Crystal  Space group  System  Method  Substitution energy [eV]
Ge2 Mn1  I4/mcm, #140  Co on the Mn site, 1 out of 8  PBEsol  -0.12